First-principles data

1. orthorhombic intermetallic Ti6Mn5Ru (space group Immm): r2SCAN nearest neighbours (Ti–Mn) 2.59 Å, nearest neighbours (Ti–Ru) 2.62 Å
2. rhombohedral Bi2MnSnO6 (bismuth manganese tin oxide) (space group R3): r2SCAN+U bulk modulus 89 GPa
3. monoclinic YZn11Si (yttrium zinc silicide) (space group C2/m): r2SCAN absorption of a small sphere in water (400 to 700 nm) 7.5 μm²/μm³, absorption of a small sphere in water (700 to 1350 nm) 2.8 μm²/μm³
4. tetragonal intermetallic NbPt4Zn3 (space group P4/mmm): r2SCAN unscreened plasma energy of free electrons 5.89 eV, least unscreened plasma energy over polarisations 5.77 eV, lowest plasmon 18.99 eV, plasmonic quality −ε1/ε2 at 633 nm 0.27, sunlight absorbed by an opaque piece 35 %, daylight through a 10 nm film 23 %